Task: estimate the r2SCAN+rVV10 result for the etch step (*Ge)2Ge(OH)2 + HF(g) → (*Ge)GeF(OH)2 + *GeH (HF breaking the Ge-Ge back bond; once the site has reacted with 1 H2O) on Ge(111) with a single hydrogen atom chemisorbed on each first-layer germanium atom (1.25 nm² cell).
Answer: barrier ZPE correction (referenced to the adsorbed initial state) -0.18 eV, zero-point vibrational energy (ZPVE) contribution to the transition state energy relative to isolated reactants -0.08 eV, ZPE correction to E$_{ads}$ (before reaction) 0.1 eV and ZPE correction to the reaction energy (separated reactants → product) -0.01 eV